Calculated properties

compound  symmetry  system  functional  remark  result
ZnHfO$_{3}$ (zinc hafnium oxide)  #148  lattice parameters set to ZnTiO$_{3}$ values  HSE06 hybrid DFT  -  calculated direct band gap 5.778 eV
intermetallic TiAu$_{3}$  #221  -  EAM (force field)  without LO-TO splitting  highest optical phonon frequency at Γ 189 cm⁻¹
CuAgCrO$_{4}$ (copper silver chromium oxide)  #82  -  PET-MAD-S 1.6 (machine-learned potential)  -  C$_{44}$ 13.61 GPa; Hill-averaged Poisson ratio 0.432; polycrystalline longitudinal elastic wave velocity v$_{l}$ 4.095 km s⁻¹; polycrystalline transverse sound velocity 1.415 km s⁻¹; Θ$_{D}$ (elastic) 194.8 K
SrCaLu$_{4}$O$_{8}$ (strontium calcium lutetium oxide)  #38  -  DFT (PBEsol)  -  hole effective mass m$_{h}$* harmonically averaged over directions 1.349 mₑ
ordered Ga$_{0.2}$Al$_{0.8}$As  #119  -  PET-OMAD-S (machine-learned potential)  -  Θ$_{D}$ (elastic) 352.8 K
Sc5Ir4Ga  P4/mmm  -  vdW-DF2  doubtful  density of states N(E) averaged over approximately E$_{F}$ ± 0.2 eV 0.391 states/eV per atom
C9H4ClN3S2  P21/c  -  r2SCAN+D3(BJ)  -  calculated direct band gap 1.816 eV
MgZnSiAl$_{2}$  #107  -  DFT-LDA  doubtful  refractive index at 193 nm 0.297
intermetallic Co$_{4}$PtRh$_{3}$  #160  at 2.5 GPa  r2SCAN meta-GGA  -  unit cell dimension a 2.633 Å; unit cell dimension c 50.55 Å; calculated density 12.14 g/cm^3; average nearest-neighbor distance ⟨d$_{NN}$⟩ 2.515 Å; shortest center-to-vertex distance in the Pt coordination polyhedron 2.633 Å; maximum distance from Pt to its first-shell neighbors 2.826 Å
ScGe2SbTe5  P3m1  at 2 GPa  r2SCAN+rVV10  doubtful: the gap is so narrow that the bands may be inverted  electron band mass 0.13 mₑ
intermetallic HfIrGa$_{5}$  #123  -  DFT (PBEsol)  -  average volume per atom 16.7 A^3/atom
Pb$_{4}$Sn$_{2}$Se$_{5}$Te  #156  -  PET-OMAD-S (machine-learned potential)  -  compression modulus 47 GPa